Simulation summary

crystal, symmetry, experiment, functional, formation energy from the elements [eV atom⁻¹]
tetragonal Ba4NiSe3, I4/mmm, -, r2SCAN+rVV10, -1.65
rhombohedral MgAuScO3, R3m, -, HSEsol, -2.52
orthorhombic Hf3CoSi3, Cmcm, -, r²SCAN, -0.84
YCuSeS, P3m1, -, r²SCAN, -1.52
monoclinic Al2Si2O7, P21/c, Al2Si2O7 (metakaolinite): formation enthalpy -792.7 kcal/mol (298 K), r²SCAN, -3.10
tetragonal YZnAsO, P4/nmm, -, r²SCAN, -2.04
hexagonal NaNd3SiS7, P63, -, r²SCAN, -1.90
orthorhombic LiAgZn14, Amm2, -, r²SCAN, -0.03